Computed values

orthorhombic Ta₅Au (space group Cmmm) | MS-PBEl | volume: 17 Å³ per atom
trigonal CaScCu₂Si₂ (space group P-3m1) | DFT (LDA) | volume: 17 Å³ per atom